DFT results

Q: What does HSE06 ΔSCF on r2SCAN+rVV10 geometries give for an N atom (in C10H24MoN3; bonded to C and Mo; accepting an H bond from O; one of 2 alike) of the adsorbed product of the step O-H* + Mo(NtBu)2(NMe2)2 → O-Mo(NtBu)2(NMe2)* + HNMe2 on α-cristobalite SiO2 (101) with silanol number αOH = 4.9 nm⁻² (single silanols) (areal coverage of 0.61 per square nanometer) (remark: its lab check passed, but had no case like this; the product may have lower forms)?
A: The N 1s core-electron binding energy (CEBE) from the adsorbate-free substrate's vacuum level on a scale anchored to one measured line is 402.90 eV.

Task: estimate the r2SCAN ΔSCF on r2SCAN+rVV10 geometries result for a surface N atom (bonded to H and Si, and to Hf of the adsorbate; accepting an H bond from N; 0.1 Å above the adsorbate-free surface's top heavy atom) beside the adsorbed product of the step N-Hf(NH2)(NMe2)2* + NH3 → N-Hf(NH2)2(NMe2)* + HNMe2 (earlier: Hf(NMe2)4 binds at N-H and loses NMe2 as HNMe2, then NH3 replaces the grafted group's NMe2 with NH2, releasing HNMe2) on Si3N4(0001) (β phase, NH2: 6.0 nm⁻², NH: 6.0 nm⁻²) (areal coverage of 0.67 per square nanometer) (remark: its lab check passed, but had no case like this; the product may have lower forms).
Answer: N 1s core-electron binding energy (CEBE) from the adsorbate-free substrate's vacuum level on a scale anchored to one measured line 400.19 eV, N 1s core-level shift with respect to the substrate line -0.23 eV, initial-state term of ΔEB(N 1s) relative to the substrate line -0.38 eV and final-state term of ΔEB(N 1s) relative to the substrate peak 0.15 eV